First-principles data

[DFT-r2SCAN] K3MgP (No. 129) (remark: the magnetic order is undecided): magnetization M = 0.0 μB/atom
[r2SCAN+rVV10] magnesium polonide (MgPo) (No. 216), (110)-oriented surface: valence band maximum below the vacuum level = 5.7 eV
[r2SCAN+rVV10] SrBeSi (No. 194): heat of formation = -0.3 eV per atom
[DFT-HSE06] CaTiTa3V2Co2Ru4Sb7 (P1): calculated band gap E_g = 0.3 eV
[DFT-r2SCAN] SrNiH3 (Pm-3m): polarization contrast in reflectance at 555 nm = 0 points
[DFT-HSE06] Rb4Li6Mg5H7F13 (No. 47): calculated band gap E_g = 6.5 eV
[DFT-r2SCAN] CaBi2O6 (P-31m), (0001) surface (remark: perhaps lowered by a distortion): surface formation energy = 1.4 J m⁻²
[DFT-r2SCAN] MnFeNi4 (No. 12): largest atom-resolved magnetic moment = 3.46 μ_B, magnetic polarization J = 1.57 T, modulus of the electron spin polarization P(E_F) = 49 %, energy of the lowest non-ferromagnetic order relative to the ferromagnetic state = 24 meV per magnetic atom
[r2SCAN+rVV10] CsInO (No. 152): elastic shear modulus = 10.8 GPa, Young modulus = 26.8 GPa
[Boltzmann equation in PET-MAD, on a structure that the potential relaxed and DFT didn't] BeAl2O4 (Pnma), temperature: 300: relative weight of the Wigner coherence term in κ_lat at 300 K (BTE with an ML interatomic potential) = 2.72 %, four-phonon scattering fraction for heat-carrying phonons at 300 K (BTE, MLIP) = 3.8 %, MLIP-BTE mean free path Λ_50 at 50% thermal conductivity accumulation at 300 K = 40.7 nm, MLIP lattice thermal conductivity in the a direction at 300 K from the phonon BTE = 18.80 W/(m·K), κ_ph,b (300 K, MLIP + BTE) = 28.47 W/(m·K), MLIP-based BTE lattice thermal conductivity along c at 300 K = 30.62 W/(m·K) [observed: thermal conductivity 0.23 W/(cm K) (olivine, single crystal), thermal conductivity 0.23 W/(cm K) (alexandrite, 300 K)]
[r2SCAN, of the electrons alone, at long wavelengths] Te2SeO7 (Pmn21): optical anisotropy Δn = 0.024, index of refraction = 1.993
[DFT-HSE06] AgReO4 (I41/a): calculated band gap E_g = 3.4 eV
[DFT-HSE06] YZnPO (No. 129): magnetization M = 0.0 μB/atom
[DFT-PBEsol] W2ReC3 (No. 190): heat of formation = -0.2 eV per atom
[DFT-r2SCAN] ordered CdSn0.5Ge0.5P2 (No. 82): calculated band gap E_g = 1.0 eV
[DFT (LDA)] CsGaP2 (No. 113): calculated smallest valence-to-conduction band separation at the same k-point = 1.59 eV
[Boltzmann equation in r2SCAN] LaPaO4 (P4/mmm), temperature: 300: lattice thermal conductivity (κ_xx + κ_yy + κ_zz)/3 at 300 K in r2SCAN = 4.8 W/(m·K), r2SCAN BTE phonon thermal conductivity κ_ph in the direction of poorest heat conduction at 300 K = 3.60 W/(m·K), κ_ph anisotropy ratio (max/min, 300 K, r2SCAN-BTE) = 1.49, average phonon linewidth-to-frequency ratio at 300 K from the Boltzmann transport equation with r2SCAN = 5.25 %, fraction of the phonon thermal conductivity carried by interband tunneling at 300 K (r2SCAN BTE) = 9.64 %
[the Boltzmann equation for a metal (on r2SCAN's electron-phonon coupling, with PBEsol's spin-orbit correction)] FeSi-type RhSn: electronic mean free path ℓ at T = 300 K from r²SCAN, with any spin–orbit coupling correction included = 11.3 nm, phonon contribution to the electrical resistivity at 300 K at the r2SCAN level, with any spin-orbit coupling (SOC) correction included = 51.23 micro-ohm cm, electrical resistivity of a square nanowire 8 nm wide at 300 K (r2SCAN, with any SOC correction) = 112.6 micro-ohm cm, Drude transport lifetime τ_tr at T = 300 K = 29.1 fs, r2SCAN electrical resistivity anisotropy ratio (max/min, including any SOC correction) = 1.00, phonon-limited resistivity at 300 K along the most conductive direction (r2SCAN, with any spin-orbit correction) = 51.23 micro-ohm cm
[DFT-r2SCAN] Ca2Al3Zr14N19 (No. 156): calculated band gap E_g = 0.0 eV
[DFT-r2SCAN] platinum diiodide (PtI2) (No. 64): incompressibility = 8 GPa
[DD-RSH-CAM with spin-orbit coupling] ordered SrZr0.5Ti0.5B2O6 (No. 2): calculated band gap E_g = 7.1 eV
[DFT-HSE06] lithium hydroxide (LiOH) (No. 129): calculated smallest valence-to-conduction band separation at the same k-point = 6.15 eV
[DFT-HSE06] LiMg2AlS4 (I-4), temperature: 300: largest eigenvalue of the κ_l tensor at 300 K (HSE06 + BTE) = 18.48 W/(m·K), average isotopically pure lattice thermal conductivity at 300 K (BTE, HSE06) = 17.99 W/(m·K), 4ph share of the total scattering rate of heat-carrying phonons at 300 K (HSE06 phonon BTE) = 8.8 %, Λ at κ_cum/κ_L = 0.5 (HSE06 phonon BTE, 300 K) = 96.2 nm, lattice contribution to the a-axis thermal conductivity at 300 K (HSE06 + BTE) = 18.48 W/(m·K), κ_L along b at 300 K (BTE, HSE06) = 18.48 W/(m·K)
[DFT-r2SCAN] W2ReB2C2 (P63mc): density ρ = 14.43 g/cm³, energy above the convex hull of competing phases = 69 meV/atom, cohesive energy per atom = 7.53 eV per atom, density of states at the Fermi energy = 0.26 per eV per atom